{"compound": "tetragonal MoRh2Co intermetallic", "space_group": "I4/mmm, No. 139", "method": "hybrid DFT (HSE06)", "calculated band gap [eV]": 0.00}
{"compound": "NaNiO6I", "space_group": "P312", "method": "HISS", "calculated band gap [eV]": 3.97}
{"compound": "orthorhombic nickel hafnium arsenide (NiHfAs2)", "space_group": "Pnma, No. 62", "system": "(001) face, slab thickness = 6.5 Å", "method": "DFT (r2SCAN)", "calculated band gap [eV]": 0.00}
{"compound": "monoclinic Ba5BiSbO2", "space_group": "Cm, No. 8", "method": "DD-r²SCANH", "calculated band gap [eV]": 1.75}
{"compound": "Fe6PdNi5", "space_group": "Cmmm", "system": "(010) surface, 5.3 Å film", "method": "hybrid DFT (HSE06)", "calculated band gap [eV]": 0.00}
{"compound": "orthorhombic barium platinum silicide (Ba2PtSi)", "space_group": "Amm2, No. 38", "method": "SG4", "calculated band gap [eV]": 0.00}
{"compound": "GdSn2", "space_group": "Cmcm", "system": "(010) surface, 8.1 Å film", "method": "DFT-PBEsol", "calculated band gap [eV]": 0.00}
{"compound": "trigonal nickel hydride (Ni2H)", "space_group": "P-3m1, No. 164", "system": "(10-10) face, slab thickness = 10.9 Å", "method": "HSE12s", "calculated band gap [eV]": 0.00}
{"compound": "monoclinic LaCN2F (110)", "space_group": "P21/m, No. 11", "system": "slab thickness = 9.4 Å", "method": "hybrid DFT (HSE06)", "calculated band gap [eV]": 4.30}
{"compound": "monoclinic rubidium silver indium chloride (RbAgInCl6)", "space_group": "C2, No. 5", "system": "(100) face, slab thickness = 3.5 Å", "method": "hybrid DFT (HSE06)", "calculated band gap [eV]": 0.00}
{"compound": "SrCaGa2 intermetallic", "system": "slab model of the (010) surface, thickness: approx. 8 Å, indexing: ordered cell, substitution: Ba for outermost Ca", "method": "TM", "calculated band gap [eV]": 0.00}
{"compound": "monoclinic Hf2S3Se", "space_group": "Pm, No. 6", "system": "2D sheet, 1-layer-thick film", "method": "HISS+SOC", "calculated band gap [eV]": 1.97}
{"compound": "tetragonal TiNbCu intermetallic", "space_group": "P4/nmm, No. 129", "method": "hybrid DFT (HSE06)", "calculated band gap [eV]": 0.00}
{"compound": "monoclinic MnPt2Cu6 intermetallic", "space_group": "C2/m, No. 12", "method": "HSEsol", "remark": "not the ground state", "calculated band gap [eV]": 0.00}
{"compound": "BaRuP", "space_group": "P4/nmm", "method": "hybrid DFT (HSE06)", "calculated band gap [eV]": 0.00}
{"compound": "rhombohedral Ca4N2BrI (11-20)", "space_group": "R-3m, No. 166", "system": "slab thickness = 3.7 Å", "method": "hybrid DFT (HSE06)", "calculated band gap [eV]": 2.04}